DFT results

Compound  Symmetry  Theory  Volume per atom [Å³ per atom]
Pb2Pd2O7  #227  r2SCAN meta-GGA  12.5